DFT results

Task: estimate the DFT-LDA result for YLaAgCu (F-43m).
Answer: volume 22.5 Å³/atom

Q: What does PET-OMat-S+D3(BJ) (machine-learned potential) give for zinc aluminum selenide (P-42m)?
A: The formation energy is -0.79 eV/atom.

Q: What does MACE-MPA-0 (machine-learned potential) give for SnGaInSrO6 (R3) (remark: without LO-TO splitting)?
A: The highest zone-center phonon is 609 cm-1.

Task: estimate the r2SCAN meta-GGA result for ZrHf2Sc9 (Immm) (under uniaxial strain of -2.25% in the [010] direction).
Answer: lowest optical phonon at the zone centre (negative if imaginary) 73.05 cm⁻¹

Q: What does r2SCAN meta-GGA give for PbSi2Ge3 (Imm2)?
A: The density of states within about 0.2 eV of the Fermi level is 0.032 states/eV per atom.

Q: What does r2SCAN meta-GGA give for Fe (Fm-3m) (remark: doubtful)?
A: The Poisson's ratio (Hill average) is 0.256, the longitudinal speed of sound in a polycrystal is 7.743 km/s, the transverse speed of sound in a polycrystal is 4.434 km/s and the elastic Debye temperature is 682.2 K.
In experiments on Fe (Im-3m), the transverse speed of sound is 3230 m/s (from measured elastic properties). In experiments on Fe (bcc, Im-3m), the Poisson's ratio is 0.293 and the Debye temperature is 457 K (0 K, calorimetric). In experiments on Fe (phase not stated), the longitudinal speed of sound is 5950 m/s (polycrystal, 293 K, isotropic, unbounded solid).

Task: estimate the HSE06 hybrid DFT result for CsRbHOF (Cm).
Answer: calculated band gap 4.80 eV

Task: estimate the MS2 result for InAuNi (F-43m).
Answer: density of states within about 0.2 eV of the Fermi level 0.535 states/eV per atom and mean Fermi velocity 7.700 10⁵ m/s

Task: estimate the HSE06 hybrid DFT result for ordered ZnSnS0.5SeTe0.5 (Pmm2).
Answer: density of states within about 0.2 eV of the Fermi level 0.196 states/eV per atom

Task: estimate the HSE06 hybrid DFT result for MoW2Nb (Fm-3m) (remark: doubtful: it includes the strain energy of another functional's geometry).
Answer: formation energy -0.05 eV/atom

Q: What does r2SCAN+D3(BJ) give for ZnPSeS2 (C2/m)?
A: The hole mass (harmonic mean over directions) is 0.628 m_e.

Task: estimate the r2SCAN+D3(BJ) result for TeSe3O8 (Ama2) (uniaxial ε_[010] = -3%, ε⊥ = 0) (remark: without LO-TO splitting).
Answer: highest zone-center phonon 910 cm-1

Q: What does DFT (PBEsol) give for AlWO4 (Cmmm) ((001)-plane biaxial strain: +2%) (remark: without LO-TO splitting)?
A: The highest zone-center phonon is 821 cm-1.

Q: What does r2SCAN meta-GGA give for Ba2TlKBr6 (R3)?
A: The static dielectric constant is 6.8.

Q: What does AM05 give for WFeCa2O6 (Fm-3m) (remark: doubtful: the run may have ended in a false, metastable or unconverged electronic or spin state)?
A: The density of states within about 0.2 eV of the Fermi level is 0.487 states/eV per atom, the spin polarisation near the Fermi level is -30.73 % and the largest spin moment on one atom is 2.044 μB.

Task: estimate the MACE-MPA-0 (machine-learned potential) result for Ga3Y6Mg2Si (I4mm) ((001)-plane biaxial strain: -0.8%) (remark: without LO-TO splitting).
Answer: highest zone-center phonon 211 cm-1